DFT results

[r2SCAN+U] CoF3 (space group I4/mcm, tetragonal): energy of formation = -2.11 eV/atom; vs lab value: CoF3 (R-3c): formation enthalpy = -790.36 kJ/mol (298.15 K, fluorination reaction calorimetry)
[DFT-r2SCAN] Eu2MgSi2 (space group P4/mbm): energy of formation = -0.53 eV/atom
[r2SCAN+rVV10] LiOH (space group P4mm, tetragonal): energy of formation = -1.53 eV/atom; vs lab value: LiOH (P4/nmm): formation enthalpy = -487.5 kJ/mol (298 K, reaction-solution calorimetry)
[DFT-r2SCAN] LuGaO3 (space group P63/mmc, hexagonal): energy of formation = -2.97 eV/atom